compound & symmetry & functional & vibrational free energy at 50 K [meV atom⁻¹] & vibrational free energy at 100 K [meV atom⁻¹] & vibrational free energy at 200 K [meV atom⁻¹] & vibrational free energy at 298 K [meV atom⁻¹] & vibrational free energy at 600 K [meV atom⁻¹] & vibrational free energy at 1000 K [meV atom⁻¹] \\
\hline
Cu₄(NH₃)(CN₂)₂ & P6₃mc, No. 186 & r2SCAN meta-GGA & 138 & 135 & 124 & 106 & 22 & -136 \\
sarcopside Fe₃(PO₄)₂ & P2₁/c, No. 14 & r2SCAN+U & 85 & 83 & 76 & 61 & -16 & -170 \\
CaCrSi₄O₁₀ & P4/ncc, No. 130 & r2SCAN+U & 93 & 92 & 84 & 70 & -2 & -150 \\
K₂LiTiAs₂ (potassium lithium titanium arsenide) & Ibam, No. 72 & r2SCAN+rVV10 & 31 & 27 & 8 & -22 & -157 & -396 \\
KNa₂GaO₃ (potassium sodium gallium oxide) & Pnma, No. 62 & r2SCAN meta-GGA & 51 & 48 & 35 & 13 & -93 & -292 \\
Na₂Tm₂B₂TeO₁₀ & P2₁/c, No. 14 & r2SCAN meta-GGA & 82 & 81 & 72 & 57 & -24 & -184 \\
Ca₃Ta₂O₈ (calcium tantalum oxide) & I4₁/a, No. 88 & r2SCAN meta-GGA & 64 & 63 & 53 & 36 & -53 & -226 \\
Zn₃InGaO₆ (zinc indium gallium oxide) & R3m, No. 160 & r2SCAN meta-GGA & 62 & 61 & 51 & 34 & -56 & -230 \\
InAl₂F₉ (indium aluminum fluoride) & P321, No. 150 & r2SCAN meta-GGA & 64 & 62 & 53 & 37 & -51 & -224 \\
Ag₃(SO₄)F & P4̄3m, No. 215 & r2SCAN meta-GGA & 60 & 55 & 34 & 5 & -120 & -341 \\
Tm2Cu(SO4)2(TeO3)2 & P-1 & r2SCAN meta-GGA & 79 & 77 & 67 & 50 & -36 & -203 \\
Cu2InGaTe2Se2 & C2 & r2SCAN+rVV10 & 24 & 18 & -7 & -43 & -197 & -461 \\
YAgGe (yttrium silver germanide) & F4̄3m, No. 216 & r2SCAN meta-GGA & 24 & 19 & -5 & -39 & -190 & -450 \\
ordered Mg₀.₅Cd₀.₅O & R3̄m, No. 166 & r2SCAN meta-GGA & 56 & 54 & 45 & 27 & -66 & -246 \\
stannite Cu₂CdSnS₄ & - & r2SCAN meta-GGA & 34 & 29 & 9 & -21 & -156 & -393 \\
CoNi₄ intermetallic & R3̄m, No. 166 & r2SCAN meta-GGA & 38 & 37 & 23 & 0.0 & -113 & -323 \\
ordered Mg₀.₅Hg₀.₅S & Cm, No. 8 & r2SCAN meta-GGA & 35 & 29 & 8 & -24 & -162 & -404 \\
BaPd2P2 & P4/mmm & r2SCAN meta-GGA & 28 & 23 & 0.0 & -34 & -180 & -433 \\
colquiriite-type LiCaGaF₆ & - & r2SCAN meta-GGA & 55 & 53 & 43 & 24 & -72 & -256 \\
PtAlCrO₆ (platinum aluminum chromium oxide) & P4₂nm, No. 102 & r2SCAN meta-GGA & 82 & 82 & 77 & 66 & 0.0 & -141 \\
DyPt₃B (dysprosium platinum boride) & P4mm, No. 99 & r2SCAN meta-GGA & 33 & 28 & 6 & -27 & -169 & -416 \\
Ho₂Ti₂O₇ (holmium titanium oxide) & Fd3̄m, No. 227 & r2SCAN meta-GGA & 63 & 60 & 49 & 30 & -65 & -246 \\
Dy₃CoGaSe₇ (dysprosium cobalt gallium selenide) & P6₃, No. 173 & r2SCAN meta-GGA & 24 & 18 & -6 & -41 & -194 & -455 \\
monoclinic GaTe & C2/m & r2SCAN+rVV10 & 24 & 18 & -8 & -45 & -201 & -468 \\